DFT results

Within r2SCAN+rVV10, ZnF2 (Pbcn) is found to have a density ρ of 5.10 g cm⁻³, an E_compound − E_competing phases of -2559 meV atom⁻¹ and a cohesive energy of 3.74 eV/atom. Measurements on ZnF2 (P42/mnm) find a cohesive energy of 244.8 kcal/mol (298 K, atomization enthalpy). Measurements on ZnF2 (rutile, P42/mnm) find a density of 4.95 g/cm³ (296 K, X-ray density). Y2ZnGeO6 (P-1) was studied in r2SCAN, where its density ρ equals 5.56 g cm⁻³, its E_compound − E_competing phases equals 18 meV atom⁻¹ and its cohesive energy equals 5.91 eV/atom. Within PBEsol, Co5ScSi2 (P4/mmm, no. 123) is found to have a density ρ of 7.31 g cm⁻³, an E_compound − E_competing phases of 131 meV atom⁻¹ and a DOS at the Fermi level of 0.91 per eV per atom. Within r2SCAN, RuV2Si6 (Cccm, no. 66) is found to have a density ρ of 5.50 g cm⁻³, an E_compound − E_competing phases of 68 meV atom⁻¹ and a cohesive energy of 5.28 eV/atom. Ga4Ir3Fe6Mn3 (Cm, no. 8) was studied in r2SCAN, where its density ρ equals 10.79 g cm⁻³, its E_compound − E_competing phases equals 106 meV atom⁻¹, its cohesive energy equals 4.59 eV/atom and its DOS at the Fermi level equals 0.36 per eV per atom. Nb5Pd (Cmmm) (no spin) was studied in r2SCAN, where its density ρ equals 9.08 g cm⁻³, its cohesive energy equals 6.15 eV/atom and its DOS at the Fermi level equals 1.081 per eV per atom. Within r2SCAN+rVV10, RuGaO4 (P21/c, no. 14) is found to have a density ρ of 6.34 g cm⁻³ and a cohesive energy of 5.04 eV/atom. Within r2SCAN, Nb8Si (R-3, no. 148) is found to have a density ρ of 8.14 g cm⁻³, an E_compound − E_competing phases of 118 meV atom⁻¹, a cohesive energy of 6.34 eV/atom and a DOS at the Fermi level of 0.98 per eV per atom. GaMn2Si (Cmcm, no. 63) was studied in r2SCAN, where its density ρ equals 6.39 g cm⁻³, its E_compound − E_competing phases equals 132 meV atom⁻¹, its cohesive energy equals 3.66 eV/atom and its DOS at the Fermi level equals 0.46 per eV per atom. Within r2SCAN, TaMg2O4 (P1, no. 1) (no spin) is found to have a density ρ of 6.17 g cm⁻³ and a cohesive energy of 6.16 eV/atom. MgLa2GeO6 (Cc, no. 9) was studied in r2SCAN, where its density ρ equals 6.61 g cm⁻³, its E_compound − E_competing phases equals 45 meV atom⁻¹ and its cohesive energy equals 6.11 eV/atom. Within r2SCAN, CuSrC (P-1, no. 2) is found to have a density ρ of 5.13 g cm⁻³, an E_compound − E_competing phases of 45 meV atom⁻¹, a cohesive energy of 4.51 eV/atom and a DOS at the Fermi level of 0.21 per eV per atom.